First-principles data

HSE06 on r²SCAN geometries run on a-InGaZnO4 model prepared by cooling at 3 K/ps, Ga atom (bonded to 4 O at 1.82 to 1.90 Å), defect-free, melt-quenched sample 8 (remark: such values missed their lab check; a learned potential made the glass) finished: ⁷¹Ga quadrupolar coupling constant C_Q = 14.1 MHz